Calculated properties

Q: What does rev-vdW-DF2//r²SCAN+rVV10 give for the reaction O-H* + O-GaMe2* → (O)2GaMe* + CH4 (later ligand exchange; following O-H* + GaMe3 → O-GaMe2* + CH4; the grafted Ga is bonded to one O and one OH of the surface) on hydroxylated monoclinic HfO2(-111), with 2.3 terminal OH and 2.3 bridging OH per nm² (1.31 nm² cell) (remark: not checked against measurements)?
A: The energy of reaction including desorption of the gaseous product is 0.47 eV, the ΔE_rxn to the adsorbed products, prior to product desorption is 0.27 eV and the desorption energy E_des of the gaseous product is 0.21 eV.

Task: estimate the r²SCAN on r²SCAN+rVV10 geometries result for intact adsorbed MgCp2 on am-SiO2 with a surface OH concentration of 4.1 per nm² (surface coverage 0.69 nm⁻²) (remark: one small patch, and a learned potential made the glass; the surface is metastable, as it has a lower form; partly dissociated, with a bond stretched by over 18%).
Answer: vacuum-level shift upon adsorption (vs. the adsorbate-free surface) 0.21 eV